{"compound": "S5Sc6Si", "space_group": "C2/m", "method": "r2SCAN", "bulk modulus [GPa]": 98}
{"compound": "Mg8Sb16Sn7Tc", "space_group": "P-4", "method": "r²SCAN+rVV10", "magnetic moment [μB per atom]": 0.00}
{"compound": "Al10W3Zn5", "space_group": "P321", "method": "r²SCAN+rVV10", "computed band gap E_g [eV]": 0.00}
{"compound": "RbBr", "space_group": "Cmcm", "method": "r²SCAN+rVV10", "computed band gap E_g [eV]": 4.77, "experiment": "RbBr (NaCl structure, Fm-3m): band gap = 7.2 eV"}